{"formula": "monoclinic hafnia", "case": "interstitial H atom complexed with F replacing O, 3-fold Hf-coordinated O site, mean distance 2.08 Å, total magnetic moment 1 μB for q = +1 and 0 μB for q = 0, metastable configuration for q = +1", "xc": "HISS", "remark": "one charge is never the lowest (negative U); such values missed their lab check", "E_em for electron capture at q = +1 (vertical, if radiative) [eV]": 1.39, "vertical defect-to-conduction-band transition energy, initial charge 0 [eV]": 5.68}